Calculated properties

Boltzmann equation in r2SCAN, with H's mass set to 19 gives LuHO [F-43m] (temperature: 300, grain: 20, mass of: H, mass: 19.0) an average lattice thermal conductivity at room temperature (BTE, r2SCAN) with the atomic mass of one element changed of 16.74 W/m-K, a r2SCAN Boltzmann-transport lattice thermal conductivity κ_l along the best-conducting direction at room temperature after mass substitution on one element of 16.74 W/m-K, a minimum over directions of the lattice thermal conductivity κ_l at room temperature from r2SCAN Boltzmann transport with mass substitution on one element of 16.74 W/m-K, a lattice thermal conductivity anisotropy κ_max/κ_min at room temperature with one element's mass changed (BTE, r2SCAN) of 1.00, an isotopically pure average lattice thermal conductivity at room temperature (r2SCAN, BTE, one element's mass changed) of 16.78 W/m-K and a r²SCAN BTE mode-averaged phonon linewidth normalized by frequency at room temperature with mass substitution on one element of 1.60 %. Boltzmann equation in r2SCAN+rVV10, with Zn's mass set to 112.4 predicts that orthorhombic InZn2PS2 [Imm2] (temperature: 300, mass of: Zn, mass: 112.4) has an average lattice thermal conductivity at room temperature (BTE, r2SCAN) with the atomic mass of one element changed of 17.89 W/m-K, a r2SCAN Boltzmann-transport lattice thermal conductivity κ_l along the best-conducting direction at room temperature after mass substitution on one element of 19.39 W/m-K, a minimum over directions of the lattice thermal conductivity κ_l at room temperature from r2SCAN Boltzmann transport with mass substitution on one element of 17.10 W/m-K, a lattice thermal conductivity anisotropy κ_max/κ_min at room temperature with one element's mass changed (BTE, r2SCAN) of 1.13, an isotopically pure average lattice thermal conductivity at room temperature (r2SCAN, BTE, one element's mass changed) of 18.85 W/m-K and a r²SCAN BTE mode-averaged phonon linewidth normalized by frequency at room temperature with mass substitution on one element of 0.70 %. Boltzmann equation in r2SCAN, with Mg's mass set to 65.4 predicts that cubic ordered Mg0.25Zn0.75O [P-43m] (temperature: 300, mass of: Mg, mass: 65.4) has an average lattice thermal conductivity at room temperature (BTE, r2SCAN) with the atomic mass of one element changed of 47.69 W/m-K, a r2SCAN Boltzmann-transport lattice thermal conductivity κ_l along the best-conducting direction at room temperature after mass substitution on one element of 47.69 W/m-K, a minimum over directions of the lattice thermal conductivity κ_l at room temperature from r2SCAN Boltzmann transport with mass substitution on one element of 47.69 W/m-K, a lattice thermal conductivity anisotropy κ_max/κ_min at room temperature with one element's mass changed (BTE, r2SCAN) of 1.00, an isotopically pure average lattice thermal conductivity at room temperature (r2SCAN, BTE, one element's mass changed) of 53.10 W/m-K and a r²SCAN BTE mode-averaged phonon linewidth normalized by frequency at room temperature with mass substitution on one element of 0.70 %. Boltzmann equation in r2SCAN, with Cu's mass set to 107.9 gives 2H-AlCuO2 (temperature: 300, grain: 20, mass of: Cu, mass: 107.9) an average lattice thermal conductivity at room temperature (BTE, r2SCAN) with the atomic mass of one element changed of 60.91 W/m-K, a r2SCAN Boltzmann-transport lattice thermal conductivity κ_l along the best-conducting direction at room temperature after mass substitution on one element of 72.66 W/m-K, a minimum over directions of the lattice thermal conductivity κ_l at room temperature from r2SCAN Boltzmann transport with mass substitution on one element of 55.04 W/m-K, a lattice thermal conductivity anisotropy κ_max/κ_min at room temperature with one element's mass changed (BTE, r2SCAN) of 1.32, an isotopically pure average lattice thermal conductivity at room temperature (r2SCAN, BTE, one element's mass changed) of 62.20 W/m-K and a r²SCAN BTE mode-averaged phonon linewidth normalized by frequency at room temperature with mass substitution on one element of 1.43 %.